First-principles data

Zr11N12 (P-3m1) (spin-orbit: if heavy) was studied in anisotropic Eliashberg theory in r²SCAN, where its superconducting transition temperature from anisotropic Eliashberg theory in r2SCAN, including any correction for spin-orbit coupling equals 9.2 K.

Ti5C4H (C2/m) was studied in anisotropic Eliashberg theory in r²SCAN, where its superconducting transition temperature from anisotropic Eliashberg theory in r2SCAN, including any correction for spin-orbit coupling equals 0.0 K.

Within anisotropic Eliashberg theory in r²SCAN, AgO (P42/mmc) (spin-orbit: if heavy) is found to have a superconducting transition temperature from anisotropic Eliashberg theory in r2SCAN, including any correction for spin-orbit coupling of 12.4 K.

Within anisotropic Eliashberg theory in r²SCAN, Li2Nb5Pd (P4/nmm) (spin-orbit: if heavy) is found to have a superconducting transition temperature from anisotropic Eliashberg theory in r2SCAN, including any correction for spin-orbit coupling of 9.8 K.